When WMoO6 [#1] is calculated with r²SCAN+U, the shear modulus μ is 42 GPa and the Young's modulus is 94 GPa.